{"compound": "La2ScFeO6", "space_group": "R-3", "system": "at a pressure of 20 GPa", "method": "DFT (r2SCAN)", "total magnetic moment per atom [μ_B/atom]": 0.50}
{"compound": "AlB2-type CrB2", "space_group": "P6/mmm", "method": "BLYP", "remark": "not the ground state", "total magnetic moment per atom [μ_B/atom]": 0.47}